Calculated properties

SevenNet-l3i5+D3(BJ) (machine-learned potential) predicts that ZnGa2GeO6 (P-3m1) has a lowest optical phonon at the zone centre (negative if imaginary) of 42.34 cm⁻¹.

DFT-HSE06 predicts that Pb6SSeTe4 (Cm, monoclinic) has a calculated band gap of 1.02 eV.

PET-MAD-S 1.6 (machine-learned potential) predicts that Au4AgCu3Hf4Mg4 (P-43m, cubic) has a lowest optical phonon at the zone centre (negative if imaginary) of -30.37 cm⁻¹.

mBEEF predicts that IrAg7 (Fm-3m) has a formation energy of 0.21 eV per atom.